Simulation summary

At the r2SCAN level, the (010) facet of calcium metatantalate (CaTa2O6) [Pbcn, #60] shows an ionization potential of 7.53 eV. At the r2SCAN+rVV10 level, GaLiS3Si3Zn [Pmc2_1, #26] shows a bulk modulus of 66 GPa. At the r2SCAN level, CdGa32Al3N36 [P3m1] shows a bulk modulus of 194 GPa. According to r2SCAN, BaLa2Rh [R3m, #160] (remark: the magnetic order is undecided) has a largest atomic moment of 0.05 μB, a magnetisation of 0.01 T and a size of the spin polarisation at Fermi level of 2 %.